First-principles data

Compound	Symmetry	Method	Near-Fermi-level density of states (DOS, window half-width ≈ 0.4 eV) [states/eV per atom]
RhZn2Ga	P4/mmm	HSE	0.309